Calculated properties

An O<sub>P</sub> center in InP (charge 0, spin 1/2, about Td symmetry, nucleus: In with 1 O at 2.31 Å and 3 P at 2.58 to 2.59 Å, 2.31 Å from the atom with the most spin, mean of 4 alike) was studied in HSE06 (remark: the isotropic part lacks core polarization), where its ¹¹⁵In hyperfine A-tensor eigenvalue with the smallest absolute value equals 808 MHz, its intermediate-magnitude principal value of the ¹¹⁵In hyperfine tensor equals 808 MHz and its principal ¹¹⁵In hyperfine coupling constant of largest magnitude equals 887 MHz. N on O's site in bixbyite In2O3 in Ia-3 (charge +3, spin 1, about C1 symmetry, nucleus: In with 5 O at 2.09 to 2.19 Å, 2.62 Å from the atom with the most spin) was studied in HSE06 (remark: the isotropic part lacks core polarization), where its ¹¹⁵In hyperfine A-tensor eigenvalue with the smallest absolute value equals -29.6 MHz, its intermediate-magnitude principal value of the ¹¹⁵In hyperfine tensor equals -41.3 MHz and its principal ¹¹⁵In hyperfine coupling constant of largest magnitude equals -42.6 MHz. Within HSE06, Se on O's site in InGaZnO4 in P2/m (Ga and Zn ordered in rows, charge +3, spin 1/2, on the O site with 1 Ga and 3 In at a mean 2.15 Å, about C1 symmetry, nucleus: In with 6 O at 2.14 to 2.22 Å, 4.19 Å from the atom with the most spin) (remark: this charge is never the stable one; the isotropic part lacks core polarization) is found to have a ¹¹⁵In hyperfine A-tensor eigenvalue with the smallest absolute value of 31.7 MHz, an intermediate-magnitude principal value of the ¹¹⁵In hyperfine tensor of 32.1 MHz and a principal ¹¹⁵In hyperfine coupling constant of largest magnitude of 55.5 MHz. Within HSE06, In on Hf's site next to a vacancy of O in monoclinic HfO2 in P21/c (charge -2, spin 1/2, on the O site with 3 Hf at a mean 2.08 Å, about C1 symmetry, nucleus: In with 3 O at 2.17 to 2.36 Å, part of the defect, 3.06 Å from the atom with the most spin) (remark: the isotropic part lacks core polarization) is found to have a ¹¹⁵In hyperfine A-tensor eigenvalue with the smallest absolute value of -290 MHz, an intermediate-magnitude principal value of the ¹¹⁵In hyperfine tensor of -336 MHz and a principal ¹¹⁵In hyperfine coupling constant of largest magnitude of -343 MHz.